Simulation summary

r2SCAN ΔSCF on r2SCAN+rVV10 geometries run on low-cristobalite SiO2 (101) facet carrying trimethylsilyloxy groups at 2.4/nm² and OH at 2.4/nm², S atom (bonded to O of the surface; accepting 2 H bonds from O) of adsorbed atomic S, θ = 0.61 nm⁻² (remark: its lab check passed, but had no case like this; one of several forms of this termination; at best metastable, as a reacted form is lower; less sure, as electrons probably drifted into a level that the hole pulls down) finished: binding energy E_b of the sulfur 2p3/2 level with respect to the vacuum level of the surface without adsorbates (calibrated to one measured line) = 167.70 eV